Calculated properties

rutile TiO2, (101) film at +2% biaxial strain, space group P1, the ideal rutile cell's axes, single domain at 0 K and fixed strain; GGA-PBEsol (remark: the same calculation in r2SCAN+rVV10 missed its lab check; undoped rutile TiO2 comes out much too soft); lowest principal static permittivity: 132; middle principal static permittivity: 157; highest principal static permittivity: 500
(111)-oriented rock-salt MgO/BeO superlattice, 5 and 1 cation planes in turn, stress-free, space group C2/m, pseudocubic axes a ≤ b ≤ c, single domain at 0 K and fixed strain; r2SCAN+rVV10 with PBEsol's Born charges and ε∞ (remark: not checked against measurements; r2SCAN+rVV10 misses the rise in permittivity seen in real (Be,Mg)O films); lowest principal static permittivity: 8.33; middle principal static permittivity: 9.90; highest principal static permittivity: 10.8
rutile TiO2 with 1 Al_Ti and 1 H_i per 8-f.u. cell, lowest arrangement found, (101) film clamped to the lattice of RuO2, space group P1, the ideal rutile cell's axes, single domain at 0 K and fixed strain; GGA-PBEsol (remark: the same calculation in r2SCAN+rVV10 missed its lab check; for one orientation of the dopants; undoped rutile TiO2 comes out much too soft); lowest principal static permittivity: 74.8; middle principal static permittivity: 157; highest principal static permittivity: 160
anatase-phase TiO2 in which silicon replaces 1 of the titanium atoms in 8 formula units, (101) film at -2% biaxial strain, space group Cm, the ideal anatase cell's axes, single domain at 0 K and fixed strain; LDA (remark: the same calculation in r2SCAN+rVV10 missed its lab check); lowest principal static permittivity: 21.5; middle principal static permittivity: 30.0; highest principal static permittivity: 39.8
rock-salt-structured MgO with Mg-site Be substitution (2 in 16 f.u.), one quasi-random cell, (111) film at -2% biaxial strain, space group P1, pseudocubic axes a ≤ b ≤ c, single domain at 0 K and fixed strain; GGA-PBEsol (remark: the same calculation in r2SCAN+rVV10 missed its lab check; r2SCAN+rVV10 misses the rise in permittivity seen in real (Be,Mg)O films); lowest principal static permittivity: 9.39; middle principal static permittivity: 10.5; highest principal static permittivity: 10.7
rutile-structured TiO2 with 2 gallium substituted for titanium and 1 missing oxygen atom per 8 formula units, lowest arrangement found, (001) film at -2% biaxial strain, space group Cm, the ideal rutile cell's axes a ≤ b, single domain at 0 K and fixed strain; LDA (remark: the same calculation in r2SCAN+rVV10 missed its lab check; functionals disagree on whether it's polar; undoped rutile TiO2 comes out much too soft); lowest principal static permittivity: 49.9; middle principal static permittivity: 70.7; highest principal static permittivity: 540
Sn-doped rutile TiO2 (6 Sn replacing Ti in 8 formula units), one quasi-random cell, stress-free, space group Cm, the ideal rutile cell's axes a ≤ b, single domain at 0 K and fixed strain; GGA-PBEsol (remark: the same calculation in r2SCAN+rVV10 missed its lab check; functionals disagree over twofold along one direction; functionals disagree on whether it's polar; undoped rutile TiO2 comes out much too soft); lowest principal static permittivity: 17.3; middle principal static permittivity: 22.4; highest principal static permittivity: 41.8
rutile TiO2, (101) film strained 50% of the way to the lattice of WO2, space group P1, the ideal rutile cell's axes, single domain at 0 K and fixed strain; GGA-PBEsol (remark: the same calculation in r2SCAN+rVV10 missed its lab check; undoped rutile TiO2 comes out much too soft); lowest principal static permittivity: 116; middle principal static permittivity: 152; highest principal static permittivity: 402